r²SCAN on HSE06 geometries run on wurtzite AlN in P63mc, C on Al's site, charge +2, spin 1/2, about Cs symmetry, nucleus: Al with 4 N at 1.87 to 1.90 Å, 1.9 Å from the atom with the most spin (remark: the isotropic part lacks core polarization) finished: a_iso(²⁷Al) = -25.9 MHz, ²⁷Al anisotropic hyperfine constant b (A∥ = a + 2b) = 1.24 MHz
HSE06 run on α-Al2O3 in R-3c, interstitial Cu, charge +3, spin 1, about S6 symmetry, nucleus: Al with 6 O at 1.80 to 2.11 Å, 2.85 Å from the atom with the most spin, mean of 6 alike (remark: the isotropic part lacks core polarization) finished: a_iso(²⁷Al) = -2.09 MHz, ²⁷Al anisotropic hyperfine constant b (A∥ = a + 2b) = 0.55 MHz